1. tetragonal Pd5AgTe (space group P4/mmm): r2SCAN+rVV10 density of states within about 0.2 eV of the Fermi level 0.442 states/eV per atom
2. tetragonal Mg4AuGa (space group I422), lattice fixed to that of Mg4CuGa: HSE06 density of states within about 0.2 eV of the Fermi level 0.327 states/eV per atom
3. CsCl-type ruthenium aluminide, (110) biaxial strain, ε = +0.75%: r2SCAN+SOC density of states within about 0.2 eV of the Fermi level 0.759 states/eV per atom, mean Fermi velocity 5.683 10⁵ m/s
4. monoclinic Si2GeGa (space group Cm): rMS-RPBEl density of states within about 0.2 eV of the Fermi level 0.223 states/eV per atom
5. rhombohedral trinickel boride (Ni3B) (space group R-3c): WC density of states within about 0.2 eV of the Fermi level 0.439 states/eV per atom
6. tetragonal Ir3Cu (space group P4/mmm): HSE06 density of states within about 0.2 eV of the Fermi level 0.545 states/eV per atom, mean Fermi velocity 6.522 10⁵ m/s, shear modulus (Hill average) 167.1 GPa, Young's modulus (Hill average) 422.1 GPa, elastic constant C11 597.8 GPa, elastic constant C12 145.7 GPa
7. tetragonal Ru2Al3 (space group I4/mmm), +1% strain applied along the [100] axis: r²SCAN density of states within about 0.2 eV of the Fermi level 0.243 states/eV per atom, energy relative to the unstrained cell 1.115 meV/atom, uniaxial stress, positive in tension 2.689 GPa
8. tetragonal VWRh6 (space group P4/mmm): r²SCAN density of states within about 0.2 eV of the Fermi level 0.626 states/eV per atom
9. trigonal BaPtBiO6 (space group P312), -0.5% strain applied along the [11-20] axis: HSE06 (remark: doubtful: the cell isn't fully relaxed) density of states within about 0.2 eV of the Fermi level 0.391 states/eV per atom, energy relative to the unstrained cell -5.652 meV/atom, uniaxial stress, positive in tension 0.196 GPa
10. cubic LuIr4Au (space group F-43m), lattice fixed to that of LuNi4Au: vdW-DF density of states within about 0.2 eV of the Fermi level 0.851 states/eV per atom
11. trigonal Ge3S2Se4 (space group P-3m1): LDA density of states within about 0.2 eV of the Fermi level 0.230 states/eV per atom
12. orthorhombic Zr3NiO (space group Cmcm), under biaxial strain of +2% in the (001) plane, other dimensions fixed: PBEsol density of states within about 0.2 eV of the Fermi level 0.714 states/eV per atom, energy relative to the unstrained cell 14.71 meV/atom, mean in-plane stress, positive in tension 7.157 GPa
13. corundum vanadium(III) oxide (space group R-3c), (11-20) biaxial strain, ε = -1%: mBEEF density of states within about 0.2 eV of the Fermi level 0.545 states/eV per atom, spin polarisation near the Fermi level 99.95 %, largest spin moment on one atom 1.955 μB [measured: unstrained V2O3 (R-3c): ordered moment = 1.2 μB (for V)]
14. trigonal WNb2S2Se4 (space group P3m1): LDA density of states within about 0.2 eV of the Fermi level 0.480 states/eV per atom
15. orthorhombic CoNiB2 (space group Pmn2_1): LDA density of states within about 0.2 eV of the Fermi level 0.455 states/eV per atom
16. trigonal TaNb2Ti2N5 (space group P3m1), lattice fixed to that of TaNb2V2N5: BEEF-vdW density of states within about 0.2 eV of the Fermi level 0.501 states/eV per atom
17. trigonal Ga4N3As (space group P3m1): HSE06 density of states within about 0.2 eV of the Fermi level 0.061 states/eV per atom
18. monoclinic W3TiN4 (space group Pm): LDA density of states within about 0.2 eV of the Fermi level 0.215 states/eV per atom
19. Ag2Pd3Zn (space group P4/mmm): MS-B86bl density of states within about 0.2 eV of the Fermi level 0.337 states/eV per atom
20. TaIrRhZn (space group I-4m2), -0.75% uniaxial strain along [001]: LAK density of states within about 0.2 eV of the Fermi level 0.253 states/eV per atom, mean Fermi velocity 7.504 10⁵ m/s, energy relative to the unstrained cell 0.458 meV/atom, uniaxial stress, positive in tension -1.446 GPa
21. tetragonal BaMg4Ga2Al (space group P4/mmm): PBEsol density of states within about 0.2 eV of the Fermi level 0.466 states/eV per atom, shear modulus (Hill average) 27.43 GPa, Young's modulus (Hill average) 67.40 GPa, elastic constant C11 75.44 GPa, elastic constant C12 22.15 GPa, elastic constant C13 25.52 GPa
22. orthorhombic Nb3Ru (space group Immm): HSE06 density of states within about 0.2 eV of the Fermi level 0.460 states/eV per atom, mean Fermi velocity 6.310 10⁵ m/s
23. orthorhombic BaAg2ZnSn (space group Imm2): HSE06 density of states within about 0.2 eV of the Fermi level 0.291 states/eV per atom
24. hexagonal BaAuP (space group P6_3/mmc): HSE06 density of states within about 0.2 eV of the Fermi level 0.040 states/eV per atom
25. cubic Sc2PtPd (space group Fm-3m): LDA density of states within about 0.2 eV of the Fermi level 0.676 states/eV per atom, mean Fermi velocity 5.615 10⁵ m/s
26. monoclinic W5Ta4 (space group C2/m), lattice fixed to that of W5Mo4: PBEsol density of states within about 0.2 eV of the Fermi level 0.500 states/eV per atom
27. tetragonal Si7C (space group P-4m2), (001) biaxial strain, ε = -0.5%: optB88-vdW density of states within about 0.2 eV of the Fermi level 0.028 states/eV per atom, energy relative to the unstrained cell 0.537 meV/atom, mean in-plane stress, positive in tension -0.933 GPa
28. cubic MgHfRhGa (space group F-43m): HSE06 density of states within about 0.2 eV of the Fermi level 0.409 states/eV per atom, mean Fermi velocity 5.750 10⁵ m/s, shear modulus (Hill average) 42.39 GPa, Young's modulus (Hill average) 114.5 GPa, elastic constant C11 155.6 GPa, elastic constant C12 113.8 GPa
29. PtCoO2 (space group R-3m), at 5 GPa: r²SCAN density of states within about 0.2 eV of the Fermi level 0.127 states/eV per atom
30. HfNi5 (space group Cmmm): LDA density of states within about 0.2 eV of the Fermi level 0.996 states/eV per atom
31. rhombohedral Pt2Ag3 (space group R-3m): HSE06 density of states within about 0.2 eV of the Fermi level 0.312 states/eV per atom
32. monoclinic La4SiSeS2 (space group P2/m), lattice fixed to that of Y4SiSeS2: HSE06 density of states within about 0.2 eV of the Fermi level 0.278 states/eV per atom